Simulation summary

Q: What does LAK give for As2 Mg1 Ni6 P2 (Amm2, #38) (remark: doubtful: it includes the strain energy of another functional's geometry)?
A: The formation energy referenced to the P-6m2 phases of MgNi6As4 and MgNi6P4 is -4.765 meV/atom.